Computed values

TPSS predicts that Bi3SbS3 (space group P21/m) (remark: doubtful: it includes the strain energy of another functional's geometry) has a ΔEf of -0.2 eV/atom. MS-PBEl gives AuAg2 (space group Immm) an atomic volume of 17 Å³ per atom. r2SCAN+D3(BJ) gives InGa3S4 (space group R3m) (at 2 GPa) a dilatation ΔV/V of -4.907 %. HISS gives Co3RuAl2 (space group Cm) (remark: doubtful: the cell isn't fully relaxed) a theoretical electronic band gap of 0.0 eV.